Formula  Space group  System  Method  Remark  Result
CrSi  P2$_1$3  (001)-oriented surface, 11.4 Å thin film  PBEsol  doubtful  mean nearest-neighbour distance 2.300 Å; film thickness (nucleus to nucleus) 9.973 Å; minimum nearest-neighbour distance 2.207 Å
Ga$_6$Se$_5$S  -  2D sheet  PBE  -  mean nearest-neighbour distance 2.448 Å; thickness between the outermost atoms 5.162 Å; a-axis lattice constant 3.811 Å; lattice parameter b 22.31 Å; average nearest-neighbor distance around Se (CN = 3) 2.502 Å; average nearest-neighbor distance around S (CN = 3) 2.381 Å
GeCr2SiTe6  R3  sheet, 2 layers  PBE+D3(BJ)  -  mean nearest-neighbour distance 2.555 Å; thickness between the outermost atoms 10.13 Å; mean layer spacing 6.690 Å
ordered ZnS$_{0.4}$Se$_{0.4}$Te$_{0.2}$  R3m  (11-20)-oriented surface, 6.0 Å thin film  PBEsol  -  mean nearest-neighbour distance 2.351 Å; film thickness (nucleus to nucleus) 4.779 Å; minimum nearest-neighbour distance 2.244 Å
AlB$_2$P$_2$As  P3m1  (11-20)-oriented surface, 6.7 Å thin film  PBEsol  -  mean nearest-neighbour distance 2.031 Å; film thickness (nucleus to nucleus) 6.464 Å; minimum nearest-neighbour distance 1.894 Å
Ni$_6$AuCu$_2$Sn$_3$  P-3m1  (10-10)-oriented surface, 3.6 Å thin film  PBEsol  -  mean nearest-neighbour distance 2.417 Å; film thickness (nucleus to nucleus) 2.798 Å; minimum nearest-neighbour distance 2.295 Å
ordered Hf$_{0.5}$Zr$_{0.5}$O$_2$  Pmmn  (100)-oriented surface, 7.2 Å thin film  PBE  -  mean nearest-neighbour distance 2.020 Å; film thickness (nucleus to nucleus) 5.739 Å; minimum nearest-neighbour distance 1.998 Å
L11 CoPt  -  (10-10)-oriented surface, 5.4 Å thin film  PBEsol  -  mean nearest-neighbour distance 2.479 Å; film thickness (nucleus to nucleus) 4.584 Å; minimum nearest-neighbour distance 2.413 Å
ZnSiN$_2$  P3m1  (11-20)-oriented surface, 6.1 Å thin film  PBEsol  -  mean nearest-neighbour distance 1.753 Å; film thickness (nucleus to nucleus) 5.133 Å; minimum nearest-neighbour distance 1.638 Å
ordered Hf$_{0.5}$Ti$_{0.5}$GeSi  F222  (110)-oriented surface, 4.3 Å thin film  PBEsol  -  mean nearest-neighbour distance 2.571 Å; film thickness (nucleus to nucleus) 2.876 Å; minimum nearest-neighbour distance 2.470 Å
LaAc$_3$  -  (111) slab, about 9 Å thick, with silver in place of the outermost actinium  PBEsol  -  mean nearest-neighbour distance 3.190 Å; thickness between the outermost atoms 5.572 Å; nearest-neighbor distance between a substituted site and the rest of the film 2.978 Å
Ga3PAs2  Imm2  (010) surface, 5.9 Å film  r2SCAN  -  mean nearest-neighbour distance 2.392 Å; film thickness (nucleus to nucleus) 4.425 Å; minimum nearest-neighbour distance 2.368 Å
ordered In$_{0.5}$Ga$_{0.5}$S$_{0.5}$Se$_{0.5}$  R3m  2D sheet, layer count 3  PBE+D3(BJ)  -  mean nearest-neighbour distance 2.508 Å; thickness between the outermost atoms 21.04 Å; mean layer spacing 8.012 Å
Al$_2$CS  R3m  (11-20)-oriented surface, 5.2 Å thin film  PBE  -  mean nearest-neighbour distance 2.005 Å; film thickness (nucleus to nucleus) 3.820 Å; minimum nearest-neighbour distance 1.857 Å
Ti$_3$CN$_2$  I4/mmm  (001)-oriented surface, 6.4 Å thin film  r2SCAN  -  mean nearest-neighbour distance 2.082 Å; film thickness (nucleus to nucleus) 4.384 Å; minimum nearest-neighbour distance 2.029 Å
ScTaRuFe  P4mm  (110)-oriented surface, 8.7 Å thin film  PBEsol  -  mean nearest-neighbour distance 2.548 Å; film thickness (nucleus to nucleus) 6.968 Å; minimum nearest-neighbour distance 2.424 Å
Si3C  P3m1  (11-20) surface, 10.1 Å film  r2SCAN  -  mean nearest-neighbour distance 1.990 Å; film thickness (nucleus to nucleus) 9.885 Å; minimum nearest-neighbour distance 1.814 Å
CaSb$_2$  -  (010) slab, about 9 Å thick, with barium in place of the outermost calcium  PBE  -  mean nearest-neighbour distance 3.046 Å; thickness between the outermost atoms 7.437 Å; nearest-neighbor distance between a substituted site and the rest of the film 3.466 Å
ScBC  -  (11-20) slab, about 7 Å thick, with hafnium in place of the outermost scandium  PBEsol  -  mean nearest-neighbour distance 1.899 Å; thickness between the outermost atoms 6.107 Å; nearest-neighbor distance between a substituted site and the rest of the film 2.452 Å
NiSi2  Fm-3m  (110) surface, 3.8 Å film  PBE  -  mean nearest-neighbour distance 2.312 Å; film thickness (nucleus to nucleus) 2.076 Å; minimum nearest-neighbour distance 2.312 Å
InTeI  P21/c  sheet, 2 layers  r²SCAN+D3(BJ)  -  mean nearest-neighbour distance 2.891 Å; thickness between the outermost atoms 10.84 Å; mean layer spacing 7.029 Å
rock salt NbC  Fm-3m  (110)-oriented surface, 11.0 Å thin film  PBEsol  -  mean nearest-neighbour distance 2.172 Å; film thickness (nucleus to nucleus) 9.447 Å; minimum nearest-neighbour distance 2.083 Å
Al$_3$PAs$_2$  P3m1  (11-20)-oriented surface, 8.0 Å thin film  PBE  -  mean nearest-neighbour distance 2.406 Å; film thickness (nucleus to nucleus) 6.605 Å; minimum nearest-neighbour distance 2.338 Å
Mg$_2$Si  -  (111) slab, about 15 Å thick, with beryllium in place of the outermost magnesium  PBEsol  -  mean nearest-neighbour distance 2.682 Å; thickness between the outermost atoms 11.36 Å; nearest-neighbor distance between a substituted site and the rest of the film 2.584 Å
rutile CrO2  P42/mnm  (001) surface, 5.8 Å film  PBE  -  mean nearest-neighbour distance 1.764 Å; film thickness (nucleus to nucleus) 4.763 Å; minimum nearest-neighbour distance 1.725 Å
CoPtCu$_5$  Cm  (010)-oriented surface, 3.9 Å thin film  PBEsol  -  mean nearest-neighbour distance 2.416 Å; film thickness (nucleus to nucleus) 2.617 Å; minimum nearest-neighbour distance 2.116 Å
K2PdO2  Immm  (010) surface, 7.9 Å film  PBEsol  -  mean nearest-neighbour distance 2.220 Å; film thickness (nucleus to nucleus) 5.238 Å; minimum nearest-neighbour distance 2.048 Å
Ti$_3$CuAl$_2$  P2/m  (001)-oriented surface, 13.6 Å thin film  PBE  -  mean nearest-neighbour distance 2.683 Å; film thickness (nucleus to nucleus) 11.47 Å; minimum nearest-neighbour distance 2.628 Å
monoclinic CuF$_2$  -  (001)-oriented surface, 7.0 Å thin film  PBE  -  mean nearest-neighbour distance 1.881 Å; film thickness (nucleus to nucleus) 6.715 Å; minimum nearest-neighbour distance 1.867 Å
CrMnAlSb  P2$_1$  (001)-oriented surface, 5.0 Å thin film  PBE  -  mean nearest-neighbour distance 2.635 Å; film thickness (nucleus to nucleus) 3.920 Å; minimum nearest-neighbour distance 2.621 Å
AlGa2As3  Cmc21  (010) surface, 10.4 Å film  r2SCAN  -  mean nearest-neighbour distance 2.416 Å; film thickness (nucleus to nucleus) 8.580 Å; minimum nearest-neighbour distance 2.349 Å
ordered CoGe$_{0.5}$Si$_{0.5}$  P2$_1$  (100)-oriented surface, 8.9 Å thin film  PBEsol  -  mean nearest-neighbour distance 2.312 Å; film thickness (nucleus to nucleus) 7.663 Å; minimum nearest-neighbour distance 2.264 Å